HfMo2O8 (space group C2/c) by r²SCAN+rVV10 → density 6.61 g/cc, E_coh 6.30 eV/atom